First-principles data

| Crystal | Space group | System | Method | Remark | Surface energy [J/m2] |
|---|---|---|---|---|---|
| RuPSe | P2_1/c | (010)-oriented surface, 11.8-Å-thick slab | HSE | doubtful: it includes the strain energy of another functional's geometry | 1.30 |
| Zr6C3O2 | C2/m | (110)-oriented surface, 4.7-Å-thick slab | HSE | doubtful: it includes the strain energy of another functional's geometry | 2.50 |
| orthorhombic LaTiO3 | Pnma | (100)-oriented surface, 11.2-Å-thick slab | r2SCAN+D3(BJ)-ATM | - | 1.46 |
| ordered CaGa1.5Al0.5 | Cm | (010)-oriented surface, 4.5-Å-thick slab | r²SCAN | - | 0.96 |
| NbMo2 | P-3m1 | (10-10) surface, 3.9 Å film | r²SCAN | - | 2.93 |
| NiAgAl2 | P4/mmm | (110) surface, 10.2 Å film | r²SCAN | - | 1.34 |
| Mo-Rh-Co compound MoRh2Co | I4/mmm | (100)-oriented surface, 3.8-Å-thick slab | LDA | doubtful: it includes the strain energy of another functional's geometry | 3.34 |
| Ti-Au-Al compound TiAuAl | I4mm | (110)-oriented surface, 8.3-Å-thick slab | PET-MAD-S 1.6 (machine-learned potential) | - | 1.51 |
| Pd-Zn compound PdZn5 | Amm2 | (010)-oriented surface, 8.4-Å-thick slab | GGA-PBEsol | - | 1.14 |
| Ba-Ag-In compound Ba2AgIn2 | C2/m | (010)-oriented surface, 7.8-Å-thick slab | PET-OMAD-S (machine-learned potential) | - | 0.51 |
| Ag-Cu-Al compound Ag2CuAl4 | Imm2 | (110)-oriented surface, 11.3-Å-thick slab | r2SCAN+D3(BJ) | - | 1.02 |
| ReB2-type RuB2 | - | (10-10)-oriented surface, 5.0-Å-thick slab | GGA-PBEsol | - | 2.58 |
| barium zinc aluminum silicide (BaZnAlSi2) | I-4m2 | (100)-oriented surface, 6.7-Å-thick slab | HSE | doubtful: it includes the strain energy of another functional's geometry | 0.71 |
| Ba-Zn-In compound Ba2ZnIn | Fm-3m | (110)-oriented surface, 11.6-Å-thick slab | HSE | doubtful: it includes the strain energy of another functional's geometry | 0.42 |
| Y-Zn-Al compound Y3Zn2Al3 | Cmcm | (110)-oriented surface, 8.1-Å-thick slab | r2SCAN+D3(BJ)-ATM | - | 1.59 |
| rubidium vanadium chloride (RbVCl6) | C2/m | (010)-oriented surface, 10.3-Å-thick slab | GGA-PBEsol | - | 0.04 |
| Li2CdSiS4 | I-4 | (100) surface, 14.0 Å film | MS-PBEl | doubtful: it includes the strain energy of another functional's geometry | 0.48 |
| zirconium palladium germanide (Zr2PdGe2) | P4/mbm | (100)-oriented surface, 6.6-Å-thick slab | SevenNet-l3i5 (machine-learned potential) | - | 1.50 |
| Pd-Bi compound Pd2Bi | P-62m | (10-10)-oriented surface, 6.7-Å-thick slab | r2SCAN+SOC | doubtful: it includes the strain energy of another functional's geometry | 0.85 |
| La2YRhPd2Sn3 | Amm2 | (010)-oriented surface, 19.6-Å-thick slab | r²SCAN | - | 1.13 |
| hafnium cobalt silicide (HfCoSi) | Pnma | (001)-oriented surface, 7.0-Å-thick slab | r2SCAN+rVV10+SOC | doubtful: it includes the strain energy of another functional's geometry | 3.12 |
| Y-Ir compound Y5Ir2 | C2/c | (001)-oriented surface, 3.5-Å-thick slab | r²SCAN | - | 1.16 |
| IrNiSi | F-43m | (110) surface, 7.7 Å film | BLYP | doubtful: it includes the strain energy of another functional's geometry | 1.38 |
| Co-Ni compound CoNi5 | Cmmm | (100)-oriented surface, 10.4-Å-thick slab | r²SCAN | - | 2.50 |